{"formula": "the reaction Ir(CH2CHCH2)3* → Ir(CH2CHCH2)2(CH2CHCH)* + H* on Ir(211) precovered with 7.7 NH per nm²", "case": "1.82 nm² cell", "xc": "harmonic transition-state theory on optB88-vdW//rev-vdW-DF2", "remark": "the same calculation in rev-vdW-DF2 missed its lab check on clean surfaces' barriers; the layer rearranges into a higher form than its reference, and a lower one may exist; may be too fast, as any rise to the separated fragments isn't counted", "log10(k_f/s⁻¹) at 200 °C": 10.2, "log10(k_f/s⁻¹) at 300 °C": 10.6, "log10(k_f/s⁻¹) at 400 °C": 10.9, "log10 of the reactive sticking probability at 300 °C, assuming no blocking by the layer": 0.0}
{"formula": "OH⁻-induced splitting of SiF3-OSiH3 (SiO2 model cluster) at its Si–O bond under aqueous conditions", "case": "associative pathway, 6 additional explicit waters, etchant concentration 1 mol/L", "xc": "LC-ωPBE-D3(BJ)/SMD//B3LYP-D4", "remark": "this method missed its lab check", "relative Gibbs energy of transition state 5 (Si–O scission, 25 °C, separated reactants = 0) [kJ mol⁻¹]": -34.1, "Gibbs free energy change from the separated reactants to the product complex at 25 °C [kJ mol⁻¹]": -64.9}
{"formula": "monolayer hexagonal BN (h-BN), freestanding", "case": "recoil ejection of B from the surface, kicked atom B, the highest in the slab, with 3 B-N bonds to the surface, launched at 50° to the outward surface normal, azimuth random among open directions, cell area 4.06 nm², 0 K", "xc": "r2SCAN molecular dynamics", "remark": "it probably has to squeeze past another atom", "E_th for recoil ejection [eV]": 19.9, "recoil-threshold to frozen-atom-removal energy ratio": 1.18}
{"formula": "alpha-aluminum(III) oxide", "case": "zirconium-hydrogen pair (Zr_Al–H_i), charge +1, spin 1/2, about C1 symmetry, nucleus: O with 4 Al at 1.88 to 2.00 Å and 1 H at 2.12 Å, 2.12 Å from the atom with the most spin", "xc": "hybrid DFT (HSE06)", "remark": "this charge is never the stable one", "¹⁷O A_iso [MHz]": -18.1, "¹⁷O dipolar hyperfine coupling T (A∥ = a_iso + 2T) [MHz]": -6.17, "¹⁷O C_Q [MHz]": 2.23, "η": 0.49, "∫(ρ↑ − ρ↓) dV over the atom's Voronoi cell [electrons]": 0.033, "spin-up minus spin-down s occupation in the atom's PAW sphere [electrons]": 0.002}
{"formula": "the intermediate in the aqueous cleavage of the Ge-Si bond of Ge(OH)3-SiH3 (a cluster model of SiGe) by F⁻ with NH4⁺", "case": "3 further explicit waters, etchant at 1 mol/L, its parts already together, associative path; at this point: adduct", "xc": "ωB97M-V/SMD//B3LYP-D4", "Ge-Si Wiberg bond order (bond to the leaving group)": 0.90, "IAO charge on the central Ge atom [e]": 1.33, "leaving-silicon IAO charge [e]": 0.40, "Wiberg bond index of the newly formed Ge–F bond": 0.32}
{"formula": "O(2×1)/Mo(110) with threefold-hollow adsorption at θ_O = 0.5", "case": "C atom (in C12H10Co2O6; bonded to H, C and 2 Co) of reacted dicobalt hexacarbonyl tert-butylacetylene (rearranged), coverage 0.55 × 10¹⁴ cm⁻²", "xc": "RPBE ΔSCF on r2SCAN+rVV10 geometries", "remark": "not checked against measurements; other products may be lower", "core-level C 1s binding-energy shift (relative to C bonded to H, C and 2 Co in gaseous CCTBA, after adding the adsorbate-free surface's work function) [eV]": -1.10}
{"formula": "Ti(NMe2)4 adsorbed on fluorinated rutile SnO2(110), with 4.7 terminal F and 4.7 bridging F per nm²", "case": "coverage 0.78 per nm², intact", "xc": "r2SCAN+rVV10", "remark": "the gap nearly closes, so it's sensitive to the cell and method; at best metastable, as a reacted form is lower in r2SCAN+rVV10", "sum of the net atomic Bader charges over the adsorbate [e]": 1.11, "vacuum level shift ΔE_vac due to adsorption [eV]": -3.57, "absolute Hirshfeld spin moment of the adsorbate [μB]": 1.16}
{"formula": "amorphous SiO2 surface model (OH coverage = 4.1 nm⁻²)", "case": "band of the antisymmetric Si-C stretch of CH3 bonded to Si (mixed with the rock of CH3 bonded to Si; skeletal bend at Si bonded to two C, N and O; one mode per cell) at the reacting site after the step O-H* + SiMe3(NC4H8) → O-SiMe2(NC4H8)* + CH4, 1.5 nm² per periodic cell", "xc": "rev-vdW-DF2", "remark": "not checked against measurements; one small patch, and a learned potential made the glass; the product may have lower forms", "per-cell infrared absorption intensity for light polarized normal to the surface [km/mol]": 0.3}